We ran PBEsol ΔSCF on r2SCAN geometries on the N interstitial next to Sb at a substitutional site in diamond cubic silicon [Fd-3m] (charge 0, atom: Sb with 4 Si at 2.54 to 2.78 Å, part of the defect) (remark: such values missed their lab check, which had only other elements; one k-point can split like atoms by about 0.3 eV) and found that its ΔEB(Sb 3d) relative to Sb_Si (q = +1) is -0.86 eV.